## substitutional C at the O site with added H near the interface between amorphous Al2O3 and bixbyite In2O3(001), 0.4 Å into the a-Al2O3 from interface 1
HISS results
remark: one site in one model; the passivant doesn't stay bonded at the defect; a nearby site is lower; a lower state of another sort isn't counted; includes a wider rearrangement of the stack; an unsure charge correction; its depth differs with its charge; the same calculation in HSE06 missed its lab check
thermodynamic charge transition level ε(+7/+5) above the valence-band maximum of bixbyite In2O3: 1.80 eV